DFT results

| Formula | Symmetry | Functional | Remark | Highest optical phonon frequency at Γ [cm⁻¹] |
|---|---|---|---|---|
| lead metastannate (PbSnO3) | Cmcm | PBE+D3(BJ) | without LO-TO splitting | 602 |
| CdLi2Pb | Fm-3m | DFT-r2SCAN | without LO-TO splitting | 284 |